First-principles data

[DFT-PBEsol] Rb2PtC6N6 [P-31m], on the lattice of K2PtC6N6: average nearest-neighbor distance ⟨dNN⟩ = 1.448 Å, mean distance between the rubidium site and the 6 closest atoms = 2.869 Å
[DFT-r2SCAN] RhGeS [P21/c], on the lattice of RhSnS: average nearest-neighbor distance ⟨dNN⟩ = 2.450 Å, mean distance between the germanium site and the 4 closest atoms = 2.582 Å
[DFT-r2SCAN] rhombohedral V2WMn2 [R-3m], on the lattice of V2WMo2 (remark: doubtful): average nearest-neighbor distance ⟨dNN⟩ = 2.621 Å, mean distance between the manganese site and the 8 closest atoms = 2.686 Å
[DFT-r2SCAN] Sc2SiSe [R-3m], on the lattice of Sc2SiS: average nearest-neighbor distance ⟨dNN⟩ = 2.662 Å, mean distance between the selenium site and the 6 closest atoms = 2.724 Å
[r2SCAN+rVV10] rhombohedral VSn2S6 [R-3], on the lattice of NbSn2S6: average nearest-neighbor distance ⟨dNN⟩ = 2.441 Å, mean distance between the vanadium site and the 6 closest atoms = 2.399 Å
[DFT-HSE06] PbZrO3 [R-3c], +4.5% shear strain between [1-100] and [0001]: average nearest-neighbor distance ⟨dNN⟩ = 2.188 Å, shortest O–neighbor distance in the first coordination shell = 2.083 Å, longest O–X distance (X = first-shell neighbor) = 2.125 Å
[HSE06+D3] AuH4WNTe4 [I-4], on the lattice of AgH4WNTe4: average nearest-neighbor distance ⟨dNN⟩ = 1.873 Å, mean distance between the gold site and the 6 closest atoms = 2.846 Å
[DFT-PBEsol] tetragonal CaLiSb2 [I4/mmm], on the lattice of CaMgSb2: average nearest-neighbor distance ⟨dNN⟩ = 2.997 Å, mean distance between the lithium site and the 8 closest atoms = 2.952 Å
[DFT-r2SCAN] monoclinic Cr3WTi2C6 [C2/m], -4.5% uniaxial strain along [010], other dimensions held: average nearest-neighbor distance ⟨dNN⟩ = 2.062 Å, shortest Cr–neighbor distance in the first coordination shell = 2.041 Å, longest Cr–X distance (X = first-shell neighbor) = 2.105 Å
[DFT-PBEsol] trigonal Li2NiO2 [P-3m1], spins 120° spiral: average nearest-neighbor distance ⟨dNN⟩ = 1.935 Å
[DFT-r2SCAN] Ag3AsO4 [R3c], +1% uniaxial strain along [11-20], other dimensions held: average nearest-neighbor distance ⟨dNN⟩ = 1.920 Å, shortest As–neighbor distance in the first coordination shell = 1.697 Å, longest As–X distance (X = first-shell neighbor) = 1.718 Å
[r2SCAN+rVV10] super-tetragonal BiFeO3, +3% uniaxial strain along [100], other dimensions held: average nearest-neighbor distance ⟨dNN⟩ = 1.990 Å, shortest Fe–neighbor distance in the first coordination shell = 1.829 Å, longest Fe–X distance (X = first-shell neighbor) = 2.015 Å